Calculated properties

Task: estimate the CCSD(T)//ωB97X-D3(BJ) result for the gas-phase ion-pair formation e⁻ + GeMe(NH2)3 → GeMe(NH2)2⁺ + NH2⁻ + e⁻ (remark: not checked against measurements).
Answer: thermochemical onset at 0 K 8.98 eV

Task: estimate the ωB97M-V//ωB97X-D3(BJ) result for the gas-phase dissociative ionization e⁻ + Si(OMe)4 → Si(OMe)3 + OCH3⁺ (rearranged) + 2 e⁻ (remark: not checked against measurements).
Answer: thermochemical onset at 0 K 12.53 eV

Task: estimate the B2GP-PLYP-D3(BJ)//ωB97X-D3(BJ) result for dissociative electron ionisation of an isolated MoHF5 molecule giving neutral MoHF4, F⁺ and 2 outgoing electrons (remark: not checked against measurements).
Answer: thermochemical onset at 0 K 20.76 eV

Task: estimate the PBE0-D3(BJ)//ωB97X-D3(BJ) result for the gas-phase dissociative ionization e⁻ + tfac → CH3C(O)CHCO + CF3⁺ + 2 e⁻ (parent molecule: the neutral radical of the trifluoroacetylacetonato ligand) (remark: not checked against measurements).
Answer: thermochemical onset at 0 K 10.24 eV

Q: What does CCSD(T)//ωB97X-D3(BJ) give for the reaction RhF(OH)(g) + e⁻ → Rh(OH)(g) + F⁻(g) (remark: not checked against measurements)?
A: The thermochemical onset at 0 K is 1.09 eV.

Q: What does ωB97M-V//ωB97X-D3(BJ) give for the gas-phase dissociative ionization e⁻ + TaF5(NCMe) → TaF5⁺ + MeCN + 2 e⁻ (NCMe: acetonitrile) (remark: not checked against measurements)?
A: The thermochemical onset at 0 K is 14.35 eV.

Task: estimate the r2SCAN-D4//ωB97X-D3(BJ) result for the LaF⁺ + O + 2e⁻ channel in electron ionization of gaseous LaOF (remark: not checked against measurements).
Answer: thermochemical onset at 0 K 12.93 eV

Task: estimate the B2GP-PLYP-D3(BJ)//ωB97X-D3(BJ) result for gas-phase formation of the bare Ru⁺ ion via e⁻ + Ru(PH3) → Ru⁺ + PH3 + 2e⁻ (remark: not checked against measurements; a species has a lower, rearranged form; an atom's spin-orbit lowering may be too small).
Answer: thermochemical onset at 0 K 8.40 eV

Q: What does B2GP-PLYP-D3(BJ)//ωB97X-D3(BJ) give for the gas-phase ion-pair formation e⁻ + ZrCl3(NEtMe) → ZrCl2(NEtMe)⁺ (rearranged) + Cl⁻ + e⁻ (remark: not checked against measurements)?
A: The thermochemical onset at 0 K is 8.09 eV.

Q: What does B2GP-PLYP-D3(BJ)//ωB97X-D3(BJ) give for the gas-phase ion-pair formation e⁻ + CH2C≡CH → CH2C⁺ + CH⁻ + e⁻ (parent molecule: propargyl radical) (remark: not checked against measurements)?
A: The thermochemical onset at 0 K is 16.89 eV.

Q: What does ωB97M-V//ωB97X-D3(BJ) give for the gas-phase dissociative ionization e⁻ + SnF4(thf) → SnF4⁺ + THF + 2 e⁻ (thf: tetrahydrofuran) (remark: not checked against measurements)?
A: The thermochemical onset at 0 K is 15.10 eV.

Task: estimate the PBE0-D3(BJ)//ωB97X-D3(BJ) result for the gas-phase dissociative ionization e⁻ + HCOF → HCO + F⁺ + 2 e⁻ (remark: not checked against measurements).
Answer: thermochemical onset at 0 K 22.54 eV